Calculations on LiHfPd (P4/nmm, tetragonal) with r2SCAN yield a crystallographic density D<sub>x</sub> of 9.47 g/cm^3, an E<sub>hull</sub> (compound itself excluded from the hull) of 91 meV atom⁻¹, an E<sub>coh</sub> per atom of 4.44 eV/atom and a DOS(E<sub>F</sub>) of 0.47 per eV per atom.
Calculations on Ti<sub>4</sub>Sb<sub>7</sub>Se<sub>17</sub> (P3, trigonal) with r2SCAN+D4 yield a sliding energy barrier of 0.87 meV/Å² and an interlayer sliding barrier (at the harder gap if there are two) of 0.87 meV/Å².